Simulation summary

crystal, space group, case, theory, nearest-neighbor distance averaged over all atoms [Å], height difference between the highest and lowest nuclei in the film [Å], shortest interatomic distance [Å]
TlCdInBr6, P312, "(11-20) surface, 14.0 Å film", HSE, 2.708, 13.98, 2.530